At the LC-ωPBE-D3(BJ)/SMD//B3LYP-D4 level, the Ge-Ge bond-breaking step in germanium etching by aqueous F⁻ (cluster model Ge(OH)2F-GeH3) (plus 3 explicit H2O, etchant conc. 1 M, proceeding associatively) (remark: this method missed its lab check; B3LYP-D4 and ωB97M-V disagree, so the saddle may be misplaced; a lower path may exist; ωB97M-V's barriers for Ge and SiGe are far above those from measured etch rates) shows a Gibbs free energy barrier at 25 °C (largest rise from the reactants or any preceding minimum) of 164.6 kJ/mol and a log10 of the reaction rate per bond in 1/s from the Eyring equation at 25 °C with 1 M etchant of -16.0.
At the ωB97M-V//r²SCAN+rVV10 level, the reaction H2(g) + CH3* → H* + CH4(g) (exchange with a surface group; the molecule's H atom bonds to the surface group's C atom, and the rest of the molecule stays on the surface) at a surface Ga atom on otherwise clean 2×2-reconstructed GaAs(111)A (As-H at a neighbouring site, 1.66 nm² periodic surface cell) (remark: not checked against measurements) shows an activation barrier relative to the adsorbed state of 1.75 eV, a ΔETS with reactants at infinite separation as reference of 1.66 eV, an Eb,rev referenced to the adsorbed products of 2.18 eV and an overall kinetic barrier for reaction and desorption (largest cumulative climb between any state and a later one) of 1.75 eV.